Calculated properties

Measurements on NaCl (Fm-3m) find an ionisation energy of 8.54 eV (photoelectric threshold). At the HSE06 level, the (210) surface of rock-salt NaCl [Fm-3m] (ending in half a plane of NaCl over NaCl, from the bulk band edges) shows an ionization potential of 7.63 eV.
According to r²SCAN, a (011̄2) slab of lithium hexafluoroantimonate (LiSbF₆) [R3̄, rhombohedral] (terminated by F over 2 F, from the bulk band edges) has an ionization potential of 11.22 eV.
According to r2SCAN+U, the (100) surface of Cr2SnTeO8 [Cmmm] (ending in 2 O over Cr2SnTeO4, from the bulk band edges) has an ionization potential of 6.27 eV.
According to r2SCAN+rVV10, the (10-11) surface of Ba5As3 [P63/mcm] (ending in Ba over As, from the bulk band edges) has an ionization potential of 2.85 eV.